{"formula": "magnesium hexafluorostannate", "sg": "C2/m", "xc": "PBEsol", "ΔEf [eV/atom]": -2.91}
{"formula": "LaAuO3", "sg": "R-3c", "case": "on the lattice of LaCuO3", "xc": "r2SCAN", "avg. NN distance rNN [Å]": 2.041, "mean Au-site bond distance (CN = 6) [Å]": 1.991}